First-principles data

Task: estimate the PW91 result for HfS<sub>2</sub>Si<sub>2</sub>Zr in Imma (remark: doubtful: it includes the strain energy of another functional's geometry).
Answer: energy of mixing from ZrSiS and HfSiS in the P4/nmm structure -0.201 meV/atom

Task: estimate the B3LYP result for Hf<sub>3</sub>S<sub>4</sub>Si<sub>4</sub>Zr in I4mm (remark: doubtful: it includes the strain energy of another functional's geometry).
Answer: energy of mixing from ZrSiS and HfSiS in the P4/nmm structure 1.756 meV/atom